Crystal, Symmetry, Case, Method, Remark, Result
N vacancy with 2 F atoms added near the interface between Si3N4 and the polar faces of GaN, -, "1.4 Å inside GaN from interface 1, Si3N4/GaN on the (0001) Ga face", r2SCAN meta-GGA, one site in one model; the defect moves or rebonds away from this site; not checked against measurements, "energy released on binding 2 free F atoms at constant charge +1 9.24 eV; binding energy w.r.t. 2 gas-phase F atoms (positive when bound), Fermi level at the valence band edge of GaN 9.24 eV; Eb(2 F), free-atom reference, positive if bound, EF = E_VBM + Eg/2 of GaN 9.25 eV; energy gained on binding 2 isolated fluorine atoms, Fermi level at the CBM of GaN 9.24 eV"
α-cristobalite SiO2(101) surface with 2.4 OSi(CH3)3 and 2.4 OH groups per nm², -, "Si atom (in a molecule with no bond to the surface; bonded to 3 O and C) of intact adsorbed Si(nPr)(OMe)3, adsorbed at a surface density of 0.61 × 10¹⁴ per cm²", HSE06 ΔSCF on r²SCAN+rVV10 geometries, "its lab check passed, but had no case like this; one of several forms of this termination", binding energy Eb of the silicon 2p3/2 level with respect to the vacuum level of the surface without adsorbates (calibrated to one measured line) 106.88 eV; ΔBE(Si 2p3/2) vs. the substrate peak -0.99 eV
F-43m GaP host with indium incorporated at 3.12% of the gallium lattice positions (7.7×10²⁰ cm⁻³), -, "periodic dopants in the neutral charge state, lattice vectors of the r2SCAN-relaxed undoped host, spin-orbit effects omitted", LAK on r²SCAN geometries, not checked against measurements, energy of the L valley above the CBM (undoped) 0.230 eV; L-valley energy shift with respect to the CB edge due to doping -0.008 eV; Ec(Γ) − E_CBM in the undoped host 0.665 eV
"tetragonal (P42/nmc) phase of HfO2 doped with Gd on 12.5% of cation sites, with 3.12% of the O sites vacant for charge compensation", -, "+2% biaxial strain relative to the polar phase's (001) plane, lowest-energy orientation for this phase, one Hf28Gd4O62 SQS cell", HSE06 on r²SCAN+rVV10 geometries, "the same calculation in r2SCAN+rVV10 missed its lab check; the tetragonal cell is distorted, and is tetragonal only on average", ΔE vs. polar Pca21 film -4.8 meV per formula unit
polar orthorhombic (Pca21) ZrO2 with Sn on 6.25% of the cation sites, -, "Zr30Sn2O64 SQS (one configuration), (001) film strained biaxially by -2%, collective polarization reversal, o-t-o path", DFT-LDA, the same calculation in r2SCAN+rVV10 missed its lab check; real films switch at far lower fields, "intrinsic coercive field for forward switching, from the steepest slope of the energy path 10.7 MV/cm; Ec (intrinsic, max. path slope, backward) 10.9 MV/cm"
the reaction ZrCl4* + SiCl3* → ZrCl3* + SiCl4* on Si-terminated ZrSi2(021) (axes c < a < b), -, -, harmonic transition-state theory on optB88-vdW//rev-vdW-DF2, "the same calculation in rev-vdW-DF2 missed its lab check on barriers; close to its periodic image, so may depend on the cell's size; a lower path, on which other bonds change too, may exist; further bonds break past the saddle", "log10 of the site-normalized forward rate constant in s⁻¹ at unit coverages, 200 °C -3.4; log10 of the site-normalized forward rate constant in s⁻¹ at unit coverages, 300 °C -0.5; log10 of the site-normalized forward rate constant in s⁻¹ at unit coverages, 400 °C 1.4; lg(k_rev/s⁻¹) at 300 °C, site-normalised, unit coverages 7.3"
GaAs, F-43m, "ordered alloy with Sn on 1 of 8 Ga sites, neutral Ga7SnAs8 cell of symmetry F-43m, in tension along [111], other stresses relaxed", r2SCAN meta-GGA, -, volume change at 15% tensile strain 9.7 %; volume change at 16.4% tensile strain 11.0 %; volume change at 17.5% tensile strain 11.9 %; volume change at 18.1% tensile strain 12.5 %; volume change at 18.8% tensile strain 13.1 %; volume change at 20% tensile strain 14.2 %
amorphous In-Ga-O with In:Ga = 1:2, -, "In atom (bonded to 6 O; 3.63 Å from the defect) at an O vacancy (charge 0; the missing O was bonded to 1 In and 2 Ga; nearest metals Ga at 1.2 Å, In at 2.2 Å, Ga at 2.6 Å, Ga at 2.8 Å and Ga at 3.5 Å)", r2SCAN meta-GGA, not checked against measurements; a learned potential made the glass; with the core hole its sign may differ, initial-state In 1s binding energy relative to the average for indium in the defect-free film -0.16 eV; initial-state In 1s core-level shift (CLS) from the same atom's binding energy in the pristine structure -0.14 eV
substitutional P at the Si site 2.1 Å below the Sc-terminated ScSi(010) surface, -, c < a < b setting, BEEF-vdW on rescaled rev-vdW-DF2 geometries, "the same calculation in rev-vdW-DF2 missed its lab check on pure metals; run without spin, though it may be magnetic; reference state: run without spin, though it may be magnetic", segregation energy E_seg with respect to the same type of site at a depth of 5.4 Å (negative if this site is favoured) 0.03 eV
BCl3 adsorbed on the clean NiO(100) surface, -, "molecular adsorption, coverage 0.73 nm⁻²", r²SCAN+rVV10, no Hubbard U, "Bader charge on the adsorbate (net, positive for electron loss) 0.10 e; VL shift upon adsorption 0.66 eV; modulus of the adsorbate's Hirshfeld-projected spin magnetic moment 0.05 μB"
"fluorinated wurtzite ZnO(10-10) slab, 11.9 F per nm²", -, "surface Zn atom (bonded to O and 2 F, and to N of the adsorbate; 0.1 Å below the adsorbate-free surface's top heavy atom) beside intact adsorbed SiMe3(NMe2), adsorbed at a surface density of 0.75 × 10¹⁴ per cm²", HSE06 ΔSCF on r²SCAN+rVV10 geometries, "its lab check passed, but had no case like this; the surface is metastable, as it has a lower form; a bond of the surface opens", ΔBE(Zn 2p3/2) vs. the substrate peak 0.61 eV
transformation of H3PO4 + Ge(OH)2(OGeH3)2 into P(O)(OH)2(OGe(OH)2(OGeH3)) + GeH3(OH) with H2O as the solvent, -, "purely implicit solvation in pure water, undissociated molecules at 1 M", r²SCAN-D4/SMD//B3LYP-D4, checked against only a few measurements, ΔrG(25 °C) -1.3 kJ mol⁻¹
H interstitial close to the Si(001)/Al2O3 interface, -, "0.2 Å into the amorphous Al2O3 from interface 1, the upper (001) face of Si against Al2O3, bonded to 1 O at charge +1, bonded to 1 Si at charge -1", r2SCAN meta-GGA, one site in one model; includes a wider rearrangement of the stack; not converged with the cell's size; its depth differs with its charge; the same calculation in HSE06 missed its lab check, "E(+1/-1) − EV, with EV of Si 0.36 eV"
amorphous Ga-Zn-O with Ga:Zn = 2:1, -, "O atom (neighbours Ga at 1.81 Å (which has 4 O), Ga at 1.81 Å (4 O); 2.63 Å from the defect) at an O vacancy with one H 3.4 Å away (charge +1; as H on metal; the missing O was bonded to 2 Ga and 1 Zn; the metals nearest to the vacant site are Ga at 1.7 Å, Ga at 2.0 Å, Zn at 2.1 Å, Ga at 3.3 Å and Zn at 3.4 Å)", HSE06 ΔSCF on r²SCAN geometries, "not checked against measurements; a learned potential made the glass; without the cell's charged background, about 0.2 eV higher per unit of positive charge", XPS chemical shift ΔEb of the O 1s level relative to its mean in the defect-free film -0.76 eV
InAl3P4, P-43m, "W on Al's site, an ordered alloy", r2SCAN meta-GGA, -, "nearest-neighbour distance dNN of W (neighbour: P), charge +2 2.35 Å; distance of the W atom from the lattice site, charge +2 0.01 Å; nearest-neighbour distance dNN of W (neighbour: P), charge +1 2.38 Å; distance of the W atom from the lattice site, charge +1 0.01 Å"
wurtzite Al0.86Sc0.14N(0001) capacitor with shorted WSi2(110) electrodes, -, "8 cation planes thick, ordered alloy with zigzag chains of the rarer cation, tetragonal WSi2 strained to fit the film, abrupt single-domain model, planes counted from the interface that the polarization points away from", r²SCAN+rVV10, not checked against measurements; the electrode is strained by up to 7.7%; an electrode reconstructed, g(EF) for cation layer 1 0.017 per eV per cation; g(EF) for cation layer 2 0.0010 per eV per cation; g(EF) for cation layer 3 0.00011 per eV per cation; g(EF) for cation layer 4 2.3e-05 per eV per cation; g(EF) for cation layer 5 9.7e-05 per eV per cation; g(EF) for cation layer 6 0.00066 per eV per cation
F-43m InAs host with yttrium incorporated at 1.56% of the indium lattice positions (2.8×10²⁰ cm⁻³), -, "periodically repeated neutral impurity, at the pure host's r2SCAN+rVV10 lattice constants, SOC not included", TASK on r²SCAN geometries, the same calculation in HSE06 missed its lab check, computed doping-induced band gap change between the host-like band edges 0.077 eV
CuAu-I ordered InGaAs2, -, "Ca in an interstitial position (Ca_{i}), ordered phase of the alloy, lowest-energy point on the hopping path", r2SCAN meta-GGA, a rival form or path lies close; not checked against measurements, Ω_rel for q = +2 with EF at the valence-band maximum 27.8 Å³; defect relaxation volume in charge state +2 at EF = E_CBM 58.6 Å³
gaseous In(NMe2), -, name: (dimethylamido)indium, binary-encounter-Bethe (BEB) theory on Hartree-Fock orbitals with an ωB97M-V threshold, not checked against measurements, total electron ionization cross section at 8 eV 0.142 Å²
monoclinic ZrO2, P21/c, "Ga on Zr's site next to Ge on Zr's site, charge 0, spin 1/2, about C1 symmetry, nucleus: Zr with 7 O at 2.02 to 2.37 Å, 2.37 Å from the atom with the most spin", PBEsol on HSE06 geometries, "a lower, rearranged state exists; the isotropic part is numerically unsure by about 3 MHz; the isotropic part lacks core polarization", ⁹¹Zr isotropic hyperfine coupling constant -6.04 MHz
"HF-induced cleavage of the Sn-O bond in the Sn(OH)3-OIn(OH)2(H2O) cluster model of an In, Ga, Zn or Sn oxide (e.g. IGZO or ITO), in aqueous solution", -, "plus 3 explicit H2O, etchant conc. 1 M, route beginning with attachment of the incoming group to the metal", PBE0-D3(BJ)/SMD//B3LYP-D4, "this method missed its lab check; includes the metal's uptake of water; the metal may hold too few waters; forms with a further bridge, which can be much lower, were left out", "Gibbs free energy of association of the separated reactants into the reactant complex at 25 °C -85.3 kJ mol⁻¹; ΔG of TS1 for Sn-F bond formation at 25 °C with respect to the separate reactants -47.5 kJ mol⁻¹; product-complex free energy at 25 °C, referenced to the free reactants -81.5 kJ mol⁻¹"
H-terminated Ge(110) (one H per surface Ge atom), -, "etch step (*Ge)(*GeH)2Ge(CH3) + H2O(g) → (*Ge)(*GeH)Ge(CH3)(OH) + *GeH2 (H2O breaking the Ge-Ge chain bond), computational cell spanning 1.36 nm² in the surface plane", HSE06-D3(BJ)//r²SCAN+rVV10, "its k-points omit Γ, so the gap may be too wide; the saddle covers only part of the step", computed energy gap Eg of the thin slab with its surface states at the transition state 2.32 eV
gas-phase protolysis Ti(NH2)2CpCl + NH3 → Ti(NH2)3Cp + HCl, -, -, PBE0-D3(BJ)//ωB97X-D3(BJ), the same calculation in ωB97M-V missed its lab check on activation energies; the saddle lies below the separated products; a lower saddle may exist, "ΔH‡ (298 K, singlet path, vs. separated reactants) 96.6 kJ mol⁻¹"
amorphous In-Ga-Zn oxide (In:Ga:Zn = 1:1:2), -, "13 O atoms (those within 4 Å of the defect) at an O vacancy (charge 0; the missing O was bonded to 1 In and 2 Zn; nearest metals Zn at 1.6 Å, Zn at 1.6 Å, In at 2.1 Å, Zn at 2.8 Å and In at 3.0 Å)", r2SCAN meta-GGA, not checked against measurements; a learned potential made the glass, mean initial-state chemical shift in O 1s binding energy with respect to the same sites in the defect-free host 0.01 eV
VN, P-6m2, "dissolved Cr, rich limits set by the pure elements or spontaneous vacancies, ignoring other compounds", RPBE on r²SCAN geometries, the same calculation in r2SCAN missed its lab check, "equilibrium activation energy for diffusion by the V vacancy mechanism, relative to its most stable site (V-rich limit) 6.59 eV; activation energy for V-vacancy-mediated diffusion at equilibrium under N-rich conditions, referenced to the most stable site 4.65 eV"
"reaction [In(OH)3–OSi(OH)3]⁻(aq) + H3PO4(aq) (In–O cleavage, In silicate cluster model)", -, "plus 3 explicit H2O, etchant conc. 1 M, route beginning with attachment of the incoming group to the metal", ωB97M-V/SMD//B3LYP-D4, "this method missed its lab check; a structure keeps a stray imaginary mode; includes the metal's uptake of water; the metal may hold too few waters; forms with a further bridge, which can be much lower, were left out", "free energy of intermediate 1 (bond not yet cleaved, new ligand other than water bound to the metal) at 25 °C with respect to the separated reactants -73.7 kJ mol⁻¹"
diamond cubic Si, "Fd-3m, #227", "Sb–Te defect pair (Sb_{Si}–Te_{Si}), charge 0, spin 1/2, about C3v symmetry, nucleus: Si with 3 Si at 2.33 to 2.34 Å and 1 Te at 2.57 Å, with the most spin, mean of 3 alike", HSE06 hybrid DFT, the cell is far too small for this state; the isotropic part lacks core polarization, smallest-magnitude principal value of the ²⁹Si hyperfine tensor -2.03 MHz; ²⁹Si hyperfine parameter A2 (principal values ordered by magnitude) -2.11 MHz; ²⁹Si HF tensor principal value Aii (largest in magnitude) -31.2 MHz
regular Si atom (as a self-trapping site) near the interface of HfO2/SiO2 on Si(001) (model 2), -, "2.3 Å into the amorphous SiO2 from interface 3, the second interface of SiO2 with HfO2, at a site bonded to 4 O, Fermi level at the VBM of Si", r2SCAN meta-GGA, one site in one model; not checked against measurements, E_f(q = 0) relative to the neutral as-built site 0.00 eV
bare (111)-oriented copper surface, -, "O atom (in C3NiO3; bonded to C; one of 3 alike) of the adsorbed product of the step Ni(CO)4 → Ni(CO)3* + CO*, adsorbed at a surface density of 1.14 × 10¹⁴ per cm²", r²SCAN+rVV10, the product may have lower forms, r(O-C) 1.14 Å; vertical position with respect to the top non-H surface atom prior to adsorption 3.2 Å
O vacancy with added H near the interface of monoclinic HfO2(001) on amorphous SiO2, -, "0.6 Å deep in a-SiO2, measured from interface 1", HISS, one site in one model; its rebonding leaves an atom further out short of a bond; not checked against measurements, "hydrogen binding energy (positive when bound, relative to the free atom) for a charge-conserving reaction at q = -1 2.80 eV; binding energy (positive if bound) relative to a free H atom (Fermi level at the CBM of monoclinic HfO2) 2.80 eV"
monoclinic HfO2, P21/c, "Nb on Hf's site next to Si on Hf's site, net spin 1 μB at charge +2 and 0 μB at charge +1", DD-r²SCAN, the same atoms are lower as another defect; such values missed their lab check, "effective phonon energy ħΩ in charge state +2, along the +2/+1 configuration coordinate 29 meV; lattice relaxation energy in charge state +1, starting from the relaxed structure of charge state +2 1.51 eV; HR factor, q = +1, starting at the q = +2 geometry 42; effective phonon energy ħΩ in charge state +1, along the +2/+1 configuration coordinate 32 meV; luminescence band width at 0 K for capture of an electron by the defect with charge +2 0.60 eV"
zincblende SiGe, "F-43m, #216", "Sn–H defect pair (Sn_{Ge}–H_{i}), an ordered alloy, charge 0, spin 1/2, about C3v symmetry, nucleus: Si with 1 H at 1.56 Å, 3 Ge at 2.39 Å and 1 Sn at 2.85 Å, 2.85 Å from the atom with the most spin", HSE06 hybrid DFT, this charge is never the stable one; sensitive to the k-mesh; the isotropic part lacks core polarization, smallest-magnitude principal value of the ²⁹Si hyperfine tensor 1.58 MHz; ²⁹Si hyperfine parameter A2 (principal values ordered by magnitude) 1.58 MHz; ²⁹Si HF tensor principal value Aii (largest in magnitude) 5.57 MHz